Formula	Case	Functional	Remark	Length of the shortest hafnium–oxygen bond [Å]	Longest Hf-O bond distance [Å]	Bond length between surface Hf and adsorbate Se [Å]
bare monoclinic HfO2(-111)	surface Hf atom (bonded to 6 O, and to Se of the adsorbate; 1.3 Å below the adsorbate-free surface's top heavy atom; one of 2 alike) beside reacted H2Se (split into HSe (on Hf) and H (on O)), coverage 0.76 per nm²	r²SCAN+rVV10	other products may be lower	2.05	2.21	2.79